DFT results

With the study of adsorption in BEEF-vdW (on RPBE's structures), we obtain for the (111) facet of orthorhombic VW (space group Cmmm) a σ_BEEF-vdW(ΔE_ads(O)) of 0.19 eV, a σ_BEEF-vdW(ΔE_ads(N)) of 0.15 eV and a Bayesian error estimate (BEEF-vdW) for the difference in nitrogen and oxygen adsorption energies of 0.21 eV.
With r²SCAN, we obtain for tetragonal Cu2FeSnSe4 (space group I-42m) a volume per atom of 23.0 Å^3/atom.
Calculations on the (10-2) surface of SO3 (space group P21/c) with r2SCAN+rVV10 yield a surface energy per unit area of 0.12 J/m2.
With r2SCAN (on a learned potential's structures, which DFT didn't relax again where its forces were small, with any size correction from that potential's own relaxations), we obtain for GdInO3 (space group P63cm) a migration energy Em of Cu_i along the easiest route of 0.543 eV.